Calculated properties

According to r2SCAN+rVV10, Pm-3m LaB6(111) on P63/m Si3N4(10-10) has a closest atomic contact across the interface of 1.55 angstrom and an interface dipole of -1.37 eV.
According to r2SCAN+rVV10, P42/nmc ZrO2(101) on R-3m NaRhO2(0001) has a work of separation of 0.52 J/m^2, a closest atomic contact across the interface of 2.28 angstrom and an interface dipole of 1.05 eV.